Simulation summary

| crystal | system | method | remark | result |
|---|---|---|---|---|
| Si0.5Ge0.5(100)-(2×1), with one F on each dimer atom | etch step (*Si)GeF3 + HF(g) → *SiH + GeF4(g) (HF breaking the last Ge-Si back bond; once the site has reacted with 2 F2), at a site where one Ge atom starts bonded to F at 1.70, F at 1.74, F at 1.75, Si at 2.38 Å, 1.22 nm² cell | r2SCAN+rVV10 | this method missed its lab check on barriers; one random arrangement of the alloy | intrinsic activation energy (relative to the adsorbed reactant) 2.04 eV; TS energy relative to separated reactants 1.65 eV; activation energy of the reverse reaction, measured from the adsorbed products 2.13 eV; overall barrier including desorption (largest rise from any state to a later one) 2.04 eV |
| 4H-SiC(000-1) with bilayer-height steps and H termination away from the reaction site | reaction F* + H* → HF(g) (recombinative desorption) at an atom of a step's edge and the lower terrace's nearest (Si-F and C-H), 2.62 nm² cell | rev-vdW-DF2//r2SCAN+rVV10 | r2SCAN+rVV10 missed its lab check on barriers; a state with two lone dangling bonds may have a lower, spin-polarized form; the saddle may be that of another motion | activation energy Ea 4.57 eV; reverse reaction barrier relative to the adsorbed product state 0.04 eV; overall energy barrier including desorption (largest rise from any state to a later one) 4.88 eV |
| amorphous SiO2 (4.1 OH/nm²) | etch step (*O)2Si(OH)2 + HF(g) → (*O)2SiF(OH) + H2O(g) (HF replacing OH, with a neighbouring group of the surface as the proton's relay), at a site where one Si atom starts bonded to O at 1.60, O at 1.63, O at 1.64, O at 1.64 Å, 1.45 nm² cell | RPBE//r2SCAN+rVV10 | r2SCAN+rVV10 missed its lab check on barriers; one patch of a glass that a learned potential made; one site of one small amorphous model; the surface is metastable, as it has a lower form | intrinsic activation energy (relative to the adsorbed reactant) 1.06 eV; TS energy relative to separated reactants 0.59 eV; activation energy of the reverse reaction, measured from the adsorbed products 0.42 eV |
| otherwise H-covered Si(001)-2×1 with rebonded SB steps | reaction PH2C(CH3)3(g) → PHC(CH3)3* + H* (dissociative adsorption) at two neighbouring rebonded atoms at a step's foot (bare Si and bare Si), 4.73 nm² cell | rev-vdW-DF2//r2SCAN+rVV10 | r2SCAN+rVV10 missed its lab check on barriers | activation barrier from the adsorbed state 0.20 eV; transition state energy with respect to the isolated reactants -1.49 eV; barrier for the reverse reaction 1.30 eV |
| hydroxyl-terminated monoclinic-phase ZrO2(001) carrying 7.5 bridging OH groups per nm² | etch step *Zr + *OH + HF(g) → *Zr-F + H2O(g) (HF turning OH into H2O), 1.07 nm² cell | rev-vdW-DF2//r2SCAN+rVV10 | not checked against measurements | intrinsic activation energy (relative to the adsorbed reactant) 0.05 eV; TS energy relative to separated reactants -0.44 eV; activation energy of the reverse reaction, measured from the adsorbed products 0.34 eV |
| clean Cu(111) surface | reaction CHO2* + H2O → HCOOH + OH* at a full inhibitor layer of HCOOH (bound by HCOOH → CHO2* + ½ H2; 6.7 per nm²), 1.48 nm² cell | rev-vdW-DF2//r2SCAN+rVV10 | r2SCAN+rVV10 missed its lab check on layers' densities and losses; includes a rearrangement of the surface | Ea from the adsorbed state 0.40 eV |
| clean TiN(100) | reaction [C6H6N]* + Mo(NtBu)2(NMe2)2 → NMe2* + [C6H6N]Mo(NtBu)2(NMe2) (Mo(NtBu)2(NMe2)2 = bis(tert-butylimido)bis(dimethylamido)molybdenum) at a full inhibitor layer of aniline (bound by aniline → C6H6N* + ½ H2; 4.5 per nm²), 1.78 nm² cell | rev-vdW-DF2//r2SCAN+rVV10 | not checked against measurements; from a constrained structure, not a true saddle; its electronic state is in doubt | Ea from the adsorbed state 6.22 eV |
| amorphous Si3N4 film surface with NH2 and NH site densities of 4.3 and 4.3 nm⁻², respectively | reaction N-H* + Si3H8 → N-SiH2(SiH3)* + SiH4, 1.16 nm² cell | r2SCAN+rVV10 | this method missed its lab check on barriers; its edge-sharing tetrahedra may be unusually reactive; one patch of a glass that a learned potential made; other bonds change too; the saddle may be that of another motion; the slab has a lower form | Ea from the adsorbed state 1.28 eV; TS energy relative to separated reactants 0.68 eV |
| AlN(0001) with every outermost Al atom capped, 75% by NH2 and 25% by NH3 | reaction MoCl5 → MoCl4(NH)* + Cl* (in which its Mo-Cl bond parts, with what it took from the surface in brackets), 1.00 nm² cell | rev-vdW-DF2//r2SCAN+rVV10 | r2SCAN+rVV10 missed its lab check on barriers; includes a surface proton's move; other bonds change too; the polar slab has an unscreened field | Ea from the adsorbed state 1.47 eV |
| amorphous Ta2O5 with 4.7 OH per nm² | reaction [C6H6N]* + MoCl5 → Cl* + [C6H6N]MoCl4 at a full inhibitor layer of aniline (bound by aniline + OH* → C6H6N* + H2O; 3.9 per nm²), less one molecule per cell,, 1.27 nm² cell | optB88-vdW//r2SCAN+rVV10 | not checked against measurements; an unconfirmed saddle; one patch of a glass that a learned potential made; the adsorbed precursor is ionized, so this holds only at about one per cell; the slab has a lower form | Ea from the adsorbed state 0.64 eV |
| Ge(111):Br | reaction H2(g) + Br* → H* + HBr(g) (exchange with a surface group; the two bonds swap partners) at a surface Ge atom, 1.25 nm² cell | HSE06-D3(BJ)//r2SCAN+rVV10 | not checked against measurements; a higher saddle may lie on the way | activation barrier from the adsorbed state 1.58 eV; transition state energy with respect to the isolated reactants 2.13 eV; reverse reaction barrier relative to the adsorbed product state 1.70 eV; overall energy barrier including desorption (largest rise from any state to a later one) 2.13 eV |
| OH-terminated amorphous Al2O3 (7.2 OH nm⁻²) | reaction O-H* + ZnEt2 → O-ZnEt* + C2H6 (ZnEt2 = diethylzinc), 1.11 nm² cell | HSE06-D3(BJ)//r2SCAN+rVV10 | r2SCAN+rVV10 missed its lab check on barriers; one patch of a glass that a learned potential made; the slab has a lower form | Ea from the adsorbed state 0.51 eV; TS energy relative to separated reactants -0.64 eV |
| pristine monoclinic HfO2(-111) | ligand transfer O* + SO2Cl2 → O-SO2Cl* + Cl*, which hands Cl to a top Hf atom (originally bonded to 6 O), 1.31 nm² cell | ωB97M-V//r2SCAN+rVV10 | not checked against measurements; the barrier may be largely the molecule's release from another site; the ligand ends on another atom | intrinsic activation energy (relative to the adsorbed reactant) 0.46 eV; TS energy relative to separated reactants -0.64 eV; reverse activation barrier, Ea,rev 2.10 eV; highest overall barrier between any state and a later state on the energy profile 0.46 eV |
| clean Ru(0001) surface | reaction C6H13S* → C6H13* + S* at a full inhibitor layer of hexanethiol (bound by HexSH → C6H13S* + ½ H2; 5.7 per nm²), 1.57 nm² cell | r2SCAN+rVV10 | this method missed its lab check on layers' densities and losses | reaction barrier 0.78 eV |
| α-AlF3(01-12) with one added AlF3 unit | ligand transfer F* + HBr → Br* + HF, which hands Br to the added Al atom (originally bonded to 5 F), 1.92 nm² cell | HSE06-D3(BJ)//r2SCAN+rVV10 | r2SCAN+rVV10 missed its lab check on barriers; the barrier may be largely the molecule's release from another site | intrinsic activation energy (relative to the adsorbed reactant) 1.54 eV; TS energy relative to separated reactants 0.61 eV; activation energy of the reverse reaction, measured from the adsorbed products 0.59 eV |
| bare WC(0001), ending in W | reaction Hf(NMe2)4 → Hf(NMe2)3* + NMe2* (Hf(NMe2)4 = tetrakis(dimethylamido)hafnium), 0.88 nm² cell | RPBE//r2SCAN+rVV10 | r2SCAN+rVV10 missed its lab check on barriers; crowded by its periodic images | Ea from the adsorbed state 1.00 eV; TS energy relative to separated reactants 0.79 eV |
| clean Mo(110) surface | reaction C5H14NSi* + H2O → SiMe3(NMe2) + OH* at a full inhibitor layer of (dimethylamino)trimethylsilane (bound by SiMe3(NMe2) → SiC5H14N* + ½ H2; 2.0 per nm²), 1.54 nm² cell | rev-vdW-DF2//r2SCAN+rVV10 | r2SCAN+rVV10 missed its lab check on layers' densities and losses; includes a rearrangement of the surface | Ea from the adsorbed state 0.52 eV |
| bare W(110) | reaction [C4H10O3P]H* + MoCl5 → [C4H10O3P]MoCl4* + HCl at a full inhibitor layer of butylphosphonic acid (bound by BuPO3H2 → PC4H10O3* + ½ H2; 5.4 per nm²), 1.48 nm² cell | r2SCAN+rVV10 | not checked against measurements; from a constrained structure, not a true saddle; the adsorbed precursor is ionized, so this holds only at about one per cell | Ea from the adsorbed state 2.45 eV |
| bixbyite-structure Y2O3(111) surface hydroxylated with 3.1 bridge-bonded OH per nm² | reaction OH* + aniline → NHPh* + H2O (surface group's replacement), 1.94 nm² cell | RPBE//r2SCAN+rVV10 | not checked against measurements; a higher saddle may lie on the way; the product isn't quite the equation's | activation barrier from the adsorbed state 0.74 eV; transition state energy with respect to the isolated reactants 0.78 eV; backward barrier from an intermediate 0.30 eV; overall energy barrier including desorption (largest rise from any state to a later one) 1.49 eV |